DFT results

Within ωB97X-D3(BJ), gaseous SiMe3(O2CH)⁺ (doublet, cation of: (formato)trimethylsilane) is found to have a smallest C-Si-O angle of 81 degrees, a largest C-Si-O angle of 152 degrees and a O-Si-O angle of 71 degrees.